Within r2SCAN+rVV10 shifted to the HSE06 gap, C2H4N4O2S2 (P21/c) is found to have a direct absorption onset at α = 1 μm⁻¹ of 4.30 eV, a calculated E_onset − Eg of 0.05 eV, a direct absorption onset at α = 10 μm⁻¹ of 4.34 eV, a linear absorption coefficient (direct transitions, 589 nm) of 0.00 per μm and an ideal solar cell efficiency for a 0.5 μm thick absorber with direct absorption only of 0.0 %.
Within r2SCAN+U shifted to the HSE06 gap, BCoO3 (R-3c, #167) is found to have a direct absorption onset at α = 1 μm⁻¹ of 3.57 eV, a calculated E_onset − Eg of 0.32 eV, a direct absorption onset at α = 10 μm⁻¹ of 4.08 eV, a linear absorption coefficient (direct transitions, 589 nm) of 0.00 per μm and an ideal solar cell efficiency for a 0.5 μm thick absorber with direct absorption only of 1.2 %.